Calculated properties

3R-copper indium oxide; r²SCAN; ion-clamped dielectric constant (r²SCAN): 4.99
Al₂GeTe (I4̄2d); r²SCAN; ion-clamped dielectric constant (r²SCAN): 10.07